Computed values

At the SevenNet-l3i5 (machine-learned potential) level, CuCoNi in I4mm, #107 shows a mean atomic volume of 11 Å³ per atom.
According to PET-OMat-S (machine-learned potential), Heusler VMn₂Al in Fm-3m, #225 has a mean atomic volume of 12 Å³ per atom.